First-principles data

r2SCAN meta-GGA run on strontium calcium zinc germanide (SrCaZnGe) (#216) finished: average QTAIM atomic volume of Sr = 19.8 Å^3, average QTAIM atomic volume of Ca = 15.6 Å^3, average QTAIM atomic volume of Zn = 29.5 Å^3, average QTAIM atomic volume of Ge = 39.7 Å^3
r2SCAN meta-GGA run on intermetallic CaAu3Sn (#129) finished: average QTAIM atomic volume of Ca = 15.1 Å^3, average QTAIM atomic volume of Au = 25.2 Å^3, average QTAIM atomic volume of Sn = 23.5 Å^3
r2SCAN meta-GGA run on intermetallic Sr3Ni3Ga8 (#71) finished: average QTAIM atomic volume of Sr = 18.6 Å^3, average QTAIM atomic volume of Ni = 17.0 Å^3, average QTAIM atomic volume of Ga = 20.5 Å^3
r2SCAN meta-GGA run on Rb2Eu(CO3)2 (R-3m) finished: average QTAIM atomic volume of Rb = 24.5 Å^3, average QTAIM atomic volume of Eu = 19.0 Å^3, average QTAIM atomic volume of C = 3.5 Å^3, average QTAIM atomic volume of O = 16.4 Å^3
r2SCAN meta-GGA run on rhodium tin bismuth telluride (Rh7SnBi2Te2) (#12) finished: average QTAIM atomic volume of Rh = 17.5 Å^3, average QTAIM atomic volume of Sn = 14.0 Å^3, average QTAIM atomic volume of Bi = 25.2 Å^3, average QTAIM atomic volume of Te = 25.5 Å^3
r2SCAN meta-GGA run on intermetallic FePd3Pt4 (#12) finished: average QTAIM atomic volume of Fe = 10.2 Å^3, average QTAIM atomic volume of Pd = 14.5 Å^3, average QTAIM atomic volume of Pt = 16.3 Å^3
r2SCAN meta-GGA run on intermetallic MnNi4In (#216) finished: average QTAIM atomic volume of Mn = 11.8 Å^3, average QTAIM atomic volume of Ni = 12.2 Å^3, average QTAIM atomic volume of In = 15.7 Å^3
r²SCAN+rVV10 run on Cs8Sb2Se (#71) finished: average QTAIM atomic volume of Cs = 41.1 Å^3, average QTAIM atomic volume of Sb = 66.6 Å^3, average QTAIM atomic volume of Se = 52.1 Å^3
r²SCAN+rVV10 run on Sr4GeBr4 (C2/m) finished: average QTAIM atomic volume of Sr = 21.1 Å^3, average QTAIM atomic volume of Ge = 49.7 Å^3, average QTAIM atomic volume of Br = 44.3 Å^3
r2SCAN meta-GGA run on Mn2Pd6Cu (Fmmm) finished: average QTAIM atomic volume of Mn = 10.6 Å^3, average QTAIM atomic volume of Pd = 16.2 Å^3, average QTAIM atomic volume of Cu = 11.5 Å^3
r²SCAN+rVV10 run on cesium magnesium indium chloride (Cs2Mg2InCl7) (#139) finished: average QTAIM atomic volume of Cs = 36.7 Å^3, average QTAIM atomic volume of Mg = 5.5 Å^3, average QTAIM atomic volume of In = 29.4 Å^3, average QTAIM atomic volume of Cl = 30.6 Å^3
r2SCAN meta-GGA run on SrPd4SbAs2 (P4/mmm) finished: average QTAIM atomic volume of Sr = 18.0 Å^3, average QTAIM atomic volume of Pd = 19.7 Å^3, average QTAIM atomic volume of Sb = 19.2 Å^3, average QTAIM atomic volume of As = 20.9 Å^3
r²SCAN+U run on thallium uranium fluoride (Tl3UF7) (#8) finished: average QTAIM atomic volume of Tl = 30.5 Å^3, average QTAIM atomic volume of U = 16.9 Å^3, average QTAIM atomic volume of F = 16.0 Å^3
r2SCAN meta-GGA run on strontium magnesium nitride (SrMg2N2) (#164) finished: average QTAIM atomic volume of Sr = 17.2 Å^3, average QTAIM atomic volume of Mg = 5.5 Å^3, average QTAIM atomic volume of N = 21.8 Å^3
r2SCAN meta-GGA run on RhIr6Pt (P4/mmm) finished: average QTAIM atomic volume of Rh = 12.6 Å^3, average QTAIM atomic volume of Ir = 14.5 Å^3, average QTAIM atomic volume of Pt = 14.6 Å^3
r2SCAN meta-GGA run on intermetallic Ca2MgSn9 (#123) finished: average QTAIM atomic volume of Ca = 14.5 Å^3, average QTAIM atomic volume of Mg = 8.0 Å^3, average QTAIM atomic volume of Sn = 30.9 Å^3